First-principles data

* AuIn3Li2Pd2Ti3 (I-4m2, tetragonal): r2SCAN magnetization M 0.00 μB/atom
* Ca7YPd8 (Pm-3m): r2SCAN magnetization M 0.00 μB/atom
* Ga2HgS2 (P-3m1, trigonal): r2SCAN+rVV10 magnetization M 0.00 μB/atom
* Fe2Se3S (Pmn21): r2SCAN+rVV10 magnetization M 0.00 μB/atom
* AuO4Pd3 (Cmmm, orthorhombic): r2SCAN magnetization M 0.00 μB/atom
* NOF (P212121): r2SCAN+rVV10 magnetization M 0.00 μB/atom
* CdSiTe4Zn (I-4, tetragonal): r2SCAN+rVV10 magnetization M 0.00 μB/atom
* B2O5Si (C2, monoclinic): r2SCAN magnetization M 0.00 μB/atom
* SiSeS (I212121): r2SCAN magnetization M 0.00 μB/atom
* AlV3Zr2 (P63/mmc, hexagonal): r2SCAN magnetization M 0.15 μB/atom
* Ag2GeMgS4 (Pc, monoclinic): r2SCAN magnetization M 0.00 μB/atom
* Sr3Ni2O6 (I4/mmm): r2SCAN magnetization M 0.00 μB/atom